Calculated properties

Compound	Symmetry	Functional	Remark	ΔE$_f$ [eV/atom]
tetragonal KGaGeO$_4$	I$\bar{4}$	HSE	doubtful: it includes the strain energy of another functional's geometry	-1.93